Calculated properties

intermetallic La3Pt6CuAu2 (C2/m) by PBEsol → average nearest-neighbor distance around Au (CN = 12) 2.981 Å, average nearest-neighbor distance around Cu (CN = 12) 2.952 Å
intermetallic Cu10AgAu (C2/m) by r²SCAN → average nearest-neighbor distance around Au (CN = 12) 2.634 Å, average nearest-neighbor distance around Ag (CN = 12) 2.634 Å
intermetallic Ag2AuCu2 (Cm) by r²SCAN → average nearest-neighbor distance around Au (CN = 12) 2.785 Å, average nearest-neighbor distance around Ag (CN = 12) 2.788 Å
intermetallic Ta3Ir6CuAu2 (Immm) by r²SCAN → average nearest-neighbor distance around Au (CN = 12) 2.807 Å
Ta3Ir6Cu2Au (Immm) by r²SCAN → average nearest-neighbor distance around Au (CN = 12) 2.802 Å